| crystal | space group | functional | formation enthalpy [eV/atom] |
|---|---|---|---|
| BiKPb | P63mc, no. 186 | DFT (PBEsol) | -0.23 |